PBEsol run on ordered Cd0.5Zn0.5Se0.5Te0.5 in R3m, (11-20) slab, 6.4-Å-thick slab finished: mean distance to the nearest neighbour = 2.495 Å, distance between the film's outermost nuclei = 4.647 Å, shortest distance between two atoms = 2.373 Å
PBE run on tungsten carbide (WC) in P6_3mc, (10-10) slab, 10.8-Å-thick slab finished: mean distance to the nearest neighbour = 2.003 Å, distance between the film's outermost nuclei = 9.270 Å, shortest distance between two atoms = 1.977 Å
PBEsol run on AsP in R3m, (11-20) slab, 9.1-Å-thick slab finished: mean distance to the nearest neighbour = 2.304 Å, distance between the film's outermost nuclei = 7.105 Å, shortest distance between two atoms = 2.238 Å
PBE run on NiCu2, (111) film, about 13 Å thick, with Pt for the outermost Cu finished: mean distance to the nearest neighbour = 2.366 Å, height between the outermost atoms = 11.01 Å, distance from a replaced site to the nearest atom of the rest of the film = 2.337 Å
PBEsol run on titanium carbide (TiC), slab cut parallel to the (001) plane, approximately 13 Å thick, with Hf on the outermost Ti sites finished: mean distance to the nearest neighbour = 2.134 Å, height between the outermost atoms = 11.10 Å, distance from a replaced site to the nearest atom of the rest of the film = 2.153 Å
PBEsol run on WC-type molybdenum mononitride, (11-20) slab, 5.7-Å-thick slab finished: mean distance to the nearest neighbour = 2.072 Å, distance between the film's outermost nuclei = 4.114 Å, shortest distance between two atoms = 2.040 Å
PBEsol run on RuCoCu2 in P3m1, (11-20) slab, 5.1-Å-thick slab finished: mean distance to the nearest neighbour = 2.402 Å, distance between the film's outermost nuclei = 3.686 Å, shortest distance between two atoms = 2.340 Å
PBEsol run on AlW2 in Fmmm, (001) surface, 6.5 Å film finished: mean distance to the nearest neighbour = 2.656 Å, distance between the film's outermost nuclei = 4.275 Å, shortest distance between two atoms = 2.656 Å
PBE run on TaGeSi in P3212, (0001) surface, 13.4 Å film finished: mean distance to the nearest neighbour = 2.610 Å, distance between the film's outermost nuclei = 11.68 Å, shortest distance between two atoms = 2.533 Å
r2SCAN run on ordered PbTe0.5S0.5 in R-3m, (11-20) slab, 8.7-Å-thick slab finished: mean distance to the nearest neighbour = 2.822 Å, distance between the film's outermost nuclei = 6.947 Å, shortest distance between two atoms = 2.733 Å
PBEsol run on RbMnTe2 in I-4m2, (100) surface, 4.3 Å film finished: mean distance to the nearest neighbour = 2.773 Å, distance between the film's outermost nuclei = 5.101 Å, shortest distance between two atoms = 2.453 Å
PBE run on YIrCoSi2 in I-4m2, (100) surface, 9.9 Å film finished: mean distance to the nearest neighbour = 2.453 Å, distance between the film's outermost nuclei = 8.264 Å, shortest distance between two atoms = 2.273 Å
PBE run on Cs4PBr in R-3m, (11-20) slab, 6.2-Å-thick slab finished: mean distance to the nearest neighbour = 3.415 Å, distance between the film's outermost nuclei = 3.773 Å, shortest distance between two atoms = 3.320 Å
PBE run on NbMn, slab cut parallel to the (010) plane, thickness ≈ 11 Å, indexed as {110} in the underlying cubic cell, V substituted for the outermost Mn finished: mean distance to the nearest neighbour = 2.584 Å, height between the outermost atoms = 9.213 Å, distance from a replaced site to the nearest atom of the rest of the film = 2.567 Å
PBE run on TaWGe2Si2 in C2/m, (100) slab, 4.1-Å-thick slab finished: mean distance to the nearest neighbour = 2.568 Å, distance between the film's outermost nuclei = 3.107 Å, shortest distance between two atoms = 2.531 Å
PBEsol run on MoSn2 in P6_222, (0001) slab, 9.9-Å-thick slab finished: mean distance to the nearest neighbour = 2.757 Å, distance between the film's outermost nuclei = 7.646 Å, shortest distance between two atoms = 2.673 Å